compound  space group  method  result
Ba-Ca-Au compound BaCa₂Au  Immm, no. 71  r²SCAN  formation energy from the elements -0.41 eV per atom
Ag₂MnTeO₆  R3, no. 146  r2SCAN+U  elastic modulus c15 1.2 GPa
Ac2WN4  C2/m  r²SCAN  W-site Vzz -20.9 ×10²¹ V/m²; W quadrupolar asymmetry parameter ηQ 0.47
yttrium zirconium sulfide (Y₂Zr₂S₇)  Imm2, no. 44  r²SCAN  splitting of the top two valence bands 0.31 eV
Sc₅Sb₄S  I4/mmm, no. 139  r²SCAN  S 3p electron count per atom (filled states) 4.9; sulfur 3p band centre (filled states only, Fermi level at zero) -4.97 eV
barium calcium zinc fluoride (Ba₂CaZn₃F₁₂)  R3̄m, no. 166  r²SCAN  formation energy from the elements -3.32 eV per atom
TlY(SO₄)₂  C2/m, no. 12  HSE  theoretical direct gap Eg^dir 6.86 eV; theoretical energy gap including spin-orbit interaction 6.43 eV; theoretical minimum direct band gap with spin-orbit coupling 6.52 eV
Y-Mg-Co compound Y₂Mg₃Co₂  Cmmm, no. 65  r²SCAN  elastic modulus c44 32.3 GPa; elastic modulus c55 39.8 GPa; elastic modulus c66 28.3 GPa